Compound & Case & Functional & Remark & Result \\
\hline
dissociation of adsorbed MoO2Cl2 into adsorbed MoOCl2 and O on O-precovered Mo(110) (10.7 O atoms per nm²) & slab cell with a surface area of 1.12 nm² & rev-vdW-DF2 & the layer has a lower arrangement that the search missed; the barrier may be far too high, as the path may not begin at the reactant's lowest pose; the layer rearranges into a higher form than its reference, and a lower one may exist & TS Mo···O distance (bond cleavage) 2.64 Å; imaginary frequency of the transition state (magnitude, rigid slab) 44 cm-1; net QTAIM charge on the adsorbate in the transition state -1.63 e; zero-point energy contribution to the forward activation barrier 0.00 eV \\
the reaction Mo(OH)* + H* → Mo* + H2O* on Mo/N-terminated β-Mo2N(001) & - & rev-vdW-DF2 & the saddle is only one stage's, and another may be higher; a much lower path may exist; DFT didn't follow the whole path & TS Mo···O distance (bond cleavage) 2.23 Å; forming O-H bond distance at the TS 1.21 Å; imaginary frequency of the transition state (magnitude, rigid slab) 1154 cm-1; net QTAIM charge on the adsorbate in the transition state 0.09 e; zero-point energy contribution to the forward activation barrier 0.06 eV \\
dissociation of adsorbed Mo(OH) into adsorbed Mo and adsorbed OH on the Si-terminated Mo5Si3(110) surface & - & rev-vdW-DF2 & an earlier saddle may be higher & TS Mo···O distance (bond cleavage) 2.74 Å; imaginary frequency of the transition state (magnitude, rigid slab) 488 cm-1; net QTAIM charge on the adsorbate in the transition state -0.54 e; zero-point energy contribution to the forward activation barrier -0.01 eV \\
MoO(OH)Cl2(a) + H(a) → MoOCl2(a) + H2O(a) reaction on the Si-terminated (10-11) slab of hexagonal MoSi2 & - & rev-vdW-DF2 & - & TS Mo···O distance (bond cleavage) 2.30 Å; forming O-H bond distance at the TS 1.23 Å; imaginary frequency of the transition state (magnitude, rigid slab) 1235 cm-1; net QTAIM charge on the adsorbate in the transition state -1.63 e; zero-point energy contribution to the forward activation barrier -0.09 eV \\